Simulation summary

Formula, Space group, Theory, Remark, Result
Mg2ScNbO6, R3, DFT (r2SCAN), signs depend on the cell's orientation, piezoelectric modulus d11 -0.2 pC/N; piezoelectric modulus d14 2.8 pC/N; piezoelectric modulus d15 12.6 pC/N; piezoelectric modulus d22 3.4 pC/N; piezoelectric modulus d31 -0.7 pC/N; piezoelectric modulus d33 2.1 pC/N
Cu2ZnSiSe2S2, C2, DFT (r2SCAN), signs depend on the cell's orientation, piezoelectric modulus d14 0.0 pC/N; piezoelectric modulus d16 0.8 pC/N; piezoelectric modulus d21 0.6 pC/N; piezoelectric modulus d22 0.2 pC/N; piezoelectric modulus d23 -0.6 pC/N; piezoelectric modulus d25 -0.2 pC/N
SeS, C2, r²SCAN+rVV10 and r²SCAN, signs depend on the cell's orientation, piezoelectric modulus d34 -9.2 pC/N; piezoelectric modulus d36 -29.0 pC/N
CuAlGeTe4, I-4, r²SCAN+rVV10 and r²SCAN, signs depend on the cell's orientation, piezoelectric modulus d14 -1.1 pC/N; piezoelectric modulus d15 4.1 pC/N; piezoelectric modulus d31 3.5 pC/N; piezoelectric modulus d36 -4.1 pC/N
Pb2TiO(SeO3)2ClF, P21, DFT (r2SCAN), signs depend on the cell's orientation, piezoelectric modulus d14 -9.5 pC/N; piezoelectric modulus d16 -1.1 pC/N; piezoelectric modulus d21 9.8 pC/N; piezoelectric modulus d22 -17.7 pC/N; piezoelectric modulus d23 -8.1 pC/N; piezoelectric modulus d25 -9.6 pC/N
Mg3InGaO6, R3m, DFT (r2SCAN), signs depend on the cell's orientation, piezoelectric modulus d15 -1.1 pC/N; piezoelectric modulus d22 1.1 pC/N; piezoelectric modulus d31 -1.1 pC/N; piezoelectric modulus d33 3.3 pC/N
Ca2Mo3O8, P63mc, r²SCAN+U and HSE06, signs depend on the cell's orientation, piezoelectric modulus d15 7.8 pC/N; piezoelectric modulus d31 1.8 pC/N; piezoelectric modulus d33 -5.3 pC/N
GeNb2O6, Cc, DFT (r2SCAN), signs depend on the cell's orientation, piezoelectric modulus d31 2.6 pC/N; piezoelectric modulus d32 0.2 pC/N; piezoelectric modulus d33 0.4 pC/N; piezoelectric modulus d35 5.3 pC/N
BaAg2SnSe2S2, C2, r²SCAN+rVV10 and r²SCAN, signs depend on the cell's orientation, piezoelectric modulus d34 -1.6 pC/N; piezoelectric modulus d36 9.2 pC/N
Al4SnO7, Pmn21, DFT (r2SCAN), signs depend on the cell's orientation, piezoelectric modulus d15 -4.4 pC/N; piezoelectric modulus d24 -6.8 pC/N; piezoelectric modulus d31 -0.5 pC/N; piezoelectric modulus d32 0.2 pC/N; piezoelectric modulus d33 -11.2 pC/N
Ca3Ti2O7, Imm2, DFT (r2SCAN), signs depend on the cell's orientation, piezoelectric modulus d15 -61.6 pC/N; piezoelectric modulus d24 -7.3 pC/N; piezoelectric modulus d31 4.6 pC/N; piezoelectric modulus d32 18.6 pC/N; piezoelectric modulus d33 -63.7 pC/N
langasite-type Ca3Al3TaSi2O14, -, DFT (r2SCAN), signs depend on the cell's orientation, piezoelectric modulus d11 -3.4 pC/N; piezoelectric modulus d14 8.4 pC/N
CaMgNiH4, P213, DFT (r2SCAN), signs depend on the cell's orientation, piezoelectric modulus d14 -16.1 pC/N
BaSrMo2O8, I-4m2, DFT (r2SCAN), signs depend on the cell's orientation, piezoelectric modulus d15 3.3 pC/N; piezoelectric modulus d31 0.1 pC/N
NiS3O9, Cc, r²SCAN+U and HSE06, signs depend on the cell's orientation, piezoelectric modulus d31 3.7 pC/N; piezoelectric modulus d32 -5.6 pC/N; piezoelectric modulus d33 0.6 pC/N; piezoelectric modulus d35 -5.1 pC/N
ZnAl2S4, I-42m, DFT (r2SCAN), signs depend on the cell's orientation, piezoelectric modulus d14 -3.3 pC/N; piezoelectric modulus d36 -3.1 pC/N